Calculated properties

RPBE gives the (0001) surface plane of Al2Nb (P63/mmc, No. 194) (slab: large) an adsorption energy of atomic sulfur at the GGA-RPBE level of -2.44 eV.